DFT results

compound, case, functional, E_HOMO − E_vac of the slab after the reaction step with any gaseous product removed [eV], "lowest unoccupied energy level of the product slab with respect to vacuum, without any gaseous by-product [eV]", "reaction-induced change in the cell's outward surface dipole, with any gaseous byproduct removed, relative to the surface before the step [e Å]"
(101) surface of α-cristobalite SiO2 with 4.9 Q³ silanols per nm², "reaction O-AlMe(OiPr)* + H2 → O-AlH(OiPr)* + CH4 (co-reactant's ligand exchange; following O-H* + AlMe2(OiPr) → O-AlMe(OiPr)* + CH4; the grafted Al is bonded to one O and one OH of the surface), computational cell spanning 1.63 nm^2", r²SCAN+rVV10, -6.96, -1.53, -0.08